DFT results

aqueous cleavage of the Ti-N bond of Ti(OH)3-NHTi(OH)3 (a cluster model of the oxidised surface of a nitride of Ti) by oxalic acid, with 3 extra explicit water molecules and 1 M etchant, route where the new group first attaches to the metal by PBE0-D3(BJ)/SMD//B3LYP-D4 (remark: this method missed its lab check; includes the metal's uptake of water; the metal may hold too few waters; forms with a further bridge, which can be much lower, were left out) → Gibbs energy of the reactant complex relative to the separated reactants (25 °C) -14.9 kJ/mol, Gibbs energy of the first transition state relative to the separated reactants (Ti-O forms and H transfer, 25 °C) -3.4 kJ/mol, Gibbs energy of the first intermediate relative to the separated reactants (with the bond whole and a new group other than water on the metal, 25 °C) -32.1 kJ/mol, Gibbs energy of the second transition state relative to the separated reactants (Ti-O forms, 25 °C) -19.6 kJ/mol, Gibbs energy of the second intermediate relative to the separated reactants (with the bond whole and a new group other than water on the metal, 25 °C) -88.0 kJ/mol, Gibbs energy of the product complex relative to the separated reactants (25 °C) -128.2 kJ/mol
a-In2O3, In atom (bonded to 6 O and 1 H; to 7 O without the defect; 2.03 Å from the defect) at interstitial H (charge -1; as H on metal; nearest metals In at 1.9 Å, In at 2.0 Å, In at 2.8 Å, In at 2.8 Å and In at 3.3 Å) by DFT-r2SCAN (remark: not checked against measurements; a learned potential made the glass; usually not the lowest form at this charge; without the cell's charged background, about 0.2 eV higher per unit of positive charge; with the core hole its sign may differ) → initial-state In 1s binding-energy shift (relative to its element's mean in the defect-free film) 0.18 eV, initial-state In 1s binding-energy shift (relative to the same atom without the defect) -0.01 eV
gas-phase ligand exchange Ir(acac)(CO)2 + AlCl3 → IrCl(CO)2 + Al(acac)Cl2, acac: acetylacetonate by ωB97X-D3(BJ) → Ir-O distance (reacting bond in the first reactant) 2.04 Å, Ir-O Mayer bond order (reacting bond in the first reactant) 0.94, Hirshfeld charge on the Ir in the first reactant 0.09 e, Al-Cl distance (reacting bond in the second reactant) 2.07 Å, Al-Cl Mayer bond order (reacting bond in the second reactant) 1.27, Hirshfeld charge on the Al in the second reactant 0.54 e
H-decorated O vacancy near the interface of amorphous SiO2 on amorphous InGaZnO4 (interface model 2), at a depth of 6.4 Å in amorphous InGaZnO4 from interface 2 by DFT-HSE06 (remark: one site in one model; includes a wider rearrangement of the stack; a lower structure may be missing; the passivant doesn't stay bonded at the defect; not checked against measurements) → binding energy (positive if bound) relative to a free H atom (Fermi level at the VBM of amorphous InGaZnO4) 5.41 eV, binding energy (positive if bound) relative to a free H atom (Fermi level at mid-gap of amorphous InGaZnO4) 4.10 eV, binding energy (positive if bound) relative to a free H atom (Fermi level at the CBM of amorphous InGaZnO4) 2.79 eV
a free-standing (10-10) film of 5 cation layers cut from wurtzite (P63mc) ZnO, bare by r2SCAN+rVV10 (remark: not checked against measurements) → surface stress along the cell's 3.23 Å edge (positive if tensile) -1.55 N/m, surface stress perpendicular to the cell's 3.23 Å edge (positive if tensile) -1.23 N/m, magnitude of the shear surface stress along the cell's 3.23 Å edge 0.00 N/m
H3PO4-facilitated splitting of the Si–N linkage of Si(NHSiH3)F2-NHSiH3 (a molecular model of silicon nitride) by water in aqueous media, plus 3 explicit H2O, etchant conc. 1 M, proceeding associatively on a path other than the lowest found by ωB97M-V/C-PCM//B3LYP-D4 (remark: this method missed its lab check; ωB97M-V's Si-N barriers are far below those from measured etch rates) → Gibbs energy barrier at 25 °C (largest rise from the reactants or any minimum reached first) 73.2 kJ/mol
the gas-phase ion-pair formation e⁻ + 1-C6H12 → CH2CHCH2CH2⁺ (rearranged) + C2H5⁻ + e⁻, parent molecule: 1-hexene by r2SCAN-D4//ωB97X-D3(BJ) (remark: not checked against measurements) → thermochemical threshold energy at 0 K 10.44 eV
wurtzite GaN co-doped with Be (12.5% of cation sites) and Si (12.5% of cation sites), cell and ions relaxed to zero stress, one Ga36Be6Si6N48 SQS cell, single ferroelectric domain by DFT-HSE06 (remark: the same calculation in r2SCAN+rVV10 missed its lab check) → piezoelectric constant d33 1.7 pm/V, piezoelectric constant d31 -1.0 pm/V, piezoelectric constant d15 -2.2 pm/V, piezoelectric constant d33,f of a clamped film (along c) 1.22 pm/V